We ran r2SCAN+rVV10 on the reaction SiHCl3(g) → SiCl3* + H* (dissociative adsorption) at the two atoms of the upper terrace's last dimer (bare Si and bare Si) on stepped Si(001)-(2×1) with rebonded SB steps, H-terminated except at the reaction site (4.73 nm² slab cell) (remark: this method missed its lab check on barriers) and found that its activation barrier relative to the adsorbed state is 0.38 eV, its transition-state energy relative to the separated reactants is 0.04 eV, its activation energy for the back reaction is 2.48 eV and its energetic span δE, max(Ej − Ei) with state j after state i is 0.38 eV.
When the reaction AlMe2(OiPr) → AlMe(OiPr)* + Me* (AlMe2(OiPr) = isopropoxodimethylaluminium) on TiN (100), bare (lateral cell area: 1.16 nm²) is calculated with RPBE//r2SCAN+rVV10 (remark: r2SCAN+rVV10 missed its lab check on barriers), the activation energy from the adsorbed state is 1.95 eV and the transition-state energy relative to the separated reactants is 1.23 eV.
We ran RPBE//r2SCAN+rVV10 on the reaction O-HfBr3* + NH3 → O-HfBr2(NH2)* + HBr (co-reactant's ligand exchange; following O-H* + HfBr4 → O-HfBr3* + HBr; the grafted Hf is bonded to one O and one OH of the surface) on α-cristobalite SiO2(101) with 4.9 single silanols per nm² (1.63 nm² cell) (remark: r2SCAN+rVV10 missed its lab check on barriers) and found that its activation barrier relative to the adsorbed state is 1.84 eV, its transition-state energy relative to the separated reactants is 1.11 eV, its reverse barrier height with respect to the products in their adsorbed state is 0.47 eV and its overall reaction barrier, maximum energy rise from any state to a subsequent state, including product desorption is 1.84 eV.
We ran r2SCAN+rVV10 on the etch step (*N)2SiF2 + HCl(g) → (*N)SiClF2 + *NH (HCl breaking the Si-N back bond; once the site has reacted with 1 HF) on a-Si3N4 slab carrying 4.3 F and 4.3 NH per nm² of surface (1.16 nm² slab cell, reaction at the Si with starting bonds of 1.58 and 1.58 Å to F and 1.72 and 1.74 Å to N, of which the 1.72 Å one is cleaved) (remark: this method missed its lab check on barriers; its edge-sharing tetrahedra may be unusually reactive; one patch of a glass that a learned potential made; one site of one small amorphous model; the surface is metastable, as it has a lower form) and found that its activation barrier relative to the adsorbed reactants is 1.05 eV, its transition-state energy relative to the separated reactants is 0.72 eV and its energy barrier for the reverse reaction is 1.03 eV.
When the reaction O-[C5H13O2Si]* + Hf(OtBu)4 → O-Hf(OtBu)3* + [C5H13O2Si]OtBu* (Hf(OtBu)4 = tetrakis(tert-butoxo)hafnium) at a full inhibitor layer of trimethoxy(propyl)silane (bound by Si(nPr)(OMe)3 + H* → SiC5H13O2* + CH4O; 2.5 per nm²), less one molecule per cell, on amorphous HfO2 with 6.7 OH per nm² (1.19 nm² cell) is calculated with HSE06-D3(BJ)//r2SCAN+rVV10 (remark: not checked against measurements; an unconfirmed saddle; crowded by its periodic images; one patch of a glass that a learned potential made), the activation energy from the adsorbed state is 2.01 eV.
We ran RPBE//r2SCAN+rVV10 on the reaction SnCl4(g) + H* → SnCl3* + HCl(g) (exchange with a surface group; the two bonds swap partners) at a surface Ge atom next to Ge on H-covered Si(001)-2×1 (2.36 nm² cell) (remark: not checked against measurements; other bonds change too) and found that its activation barrier relative to the adsorbed state is 1.41 eV, its transition-state energy relative to the separated reactants is 1.79 eV, its reverse barrier height with respect to the products in their adsorbed state is 1.72 eV and its overall reaction barrier, maximum energy rise from any state to a subsequent state, including product desorption is 1.79 eV.
When the reaction HfCl4 → HfCl3* + Cl* (dissociative adsorption) on bare Ru(0001) (1.01 nm² cell) is calculated with r2SCAN+rVV10 (remark: this method missed its lab check on barriers), the activation barrier relative to the adsorbed state is 0.05 eV, the transition-state energy relative to the separated reactants is -2.87 eV and the activation energy for the back reaction is 0.03 eV.
We ran RPBE//r2SCAN+rVV10 on the reaction O-H* + WF6 → O-WF5* + HF (first ligand exchange) on hydroxyl-terminated α-Al2O3(0001), 15.3 bridging OH per nm² (1.37 nm² slab cell) (remark: r2SCAN+rVV10 missed its lab check on barriers) and found that its forward barrier from an intermediate state is 0.09 eV, its transition-state energy relative to the separated reactants is 0.83 eV, its activation energy of the reverse reaction starting from an intermediate is 0.63 eV and its overall reaction barrier, maximum energy rise from any state to a subsequent state, including product desorption is 0.83 eV.
When the ligand transfer F* + SiHCl(CH3)2 → Cl* + SiHF(CH3)2, which hands Cl to a top La atom (originally bonded to 9 F) on (0001)-oriented LaF3 surface (lateral cell area of 1.33 nm²) is calculated with RPBE//r2SCAN+rVV10 (remark: r2SCAN+rVV10 missed its lab check on barriers), the activation barrier relative to the adsorbed state is 0.80 eV, the transition-state energy relative to the separated reactants is 1.16 eV and the energy barrier of the back reaction from the adsorbed products is 0.28 eV.
When the reaction C7H5O* + H2O → benzaldehyde + OH* at a full inhibitor layer of benzaldehyde (bound by benzaldehyde → C7H5O* + ½ H2; 2.0 per nm²) on clean (110) facet of W (lateral cell area: 1.48 nm²) is calculated with RPBE//r2SCAN+rVV10 (remark: r2SCAN+rVV10 missed its lab check on layers' densities and losses; includes a rearrangement of the surface), the activation energy from the adsorbed state is 0.42 eV.
When the reaction Hf(NMe2)4 → C8H23HfN4* + H* (by C-H scission; Hf(NMe2)4 = tetrakis(dimethylamido)hafnium) at a full inhibitor layer of aniline (bound by aniline → C6H6N* + ½ H2; 4.3 per nm²), less one molecule per cell, on NiAl (110), bare (lateral cell area: 0.92 nm²) is calculated with r2SCAN+rVV10 (remark: not checked against measurements; crowded by its periodic images), the activation energy from the adsorbed state is 1.46 eV.
When the reaction SiH2Cl2(g) → SiHCl2* + H* (dissociative adsorption; SiHCl2 goes to the C atom and H to the Si atom) at an atom of a step's edge and a top atom bonded to it (bare C and bare Si) on 4H-SiC(0001) with single-bilayer steps and hydrogen passivation everywhere but the reaction site (2.62 nm² slab cell) is calculated with ωB97M-V//r2SCAN+rVV10 (remark: r2SCAN+rVV10 missed its lab check on barriers), the activation barrier relative to the adsorbed state is 0.42 eV, the transition-state energy relative to the separated reactants is -0.35 eV, the activation energy for the back reaction is 2.47 eV and the energetic span δE, max(Ej − Ei) with state j after state i is 0.42 eV.
When the reaction N-H* + Mo(MeCp)(CO)2(NO) → N-Mo(CO)2(NO)* + MeCpH (Mo(MeCp)(CO)2(NO) = dicarbonyl(methylcyclopentadienyl)(nitrosyl)molybdenum) on AlN(0001) with θ(NH2) = 0.75 and θ(NH3) = 0.25 per top-layer Al atom (lateral cell area: 1.00 nm²) is calculated with rev-vdW-DF2//r2SCAN+rVV10 (remark: r2SCAN+rVV10 missed its lab check on barriers; a higher saddle may lie on the way; the polar slab has an unscreened field), the activation energy from the adsorbed state is 2.94 eV and the transition-state energy relative to the separated reactants is 2.35 eV.
We ran rev-vdW-DF2//r2SCAN+rVV10 on the etch step CF4(g) → CF3 (on 1 O) + F (on 1 Ga and 1 Zn) (CF4 breaking its C-F bond) on unpassivated surface of amorphous InGaZnO4 (periodic slab with a lateral area of 1.16 nm²) (remark: not checked against measurements; one patch of a glass that a learned potential made) and found that its activation barrier relative to the adsorbed reactants is 2.00 eV, its transition-state energy relative to the separated reactants is 1.73 eV, its energy barrier for the reverse reaction is 3.14 eV and its overall barrier height (largest energy of any state relative to any preceding state) is 2.00 eV.
When the ligand transfer F* + HCOOH → HCOO* + HF, which hands HCOO to a top Zn atom (originally bonded to 4 F and 1 O) on fluorinated wurtzite ZnO(10-10) with 11.9 F/nm² (lateral cell area of 1.34 nm²) is calculated with rev-vdW-DF2//r2SCAN+rVV10 (remark: r2SCAN+rVV10 missed its lab check on barriers; a lower path may exist; the surface is metastable, as it has a lower form), the activation barrier relative to the adsorbed state is 0.55 eV, the transition-state energy relative to the separated reactants is -0.37 eV, the energy barrier of the back reaction from the adsorbed products is 0.08 eV and the overall activation energy with desorption included, taken as the largest climb from any state to a later one is 0.82 eV.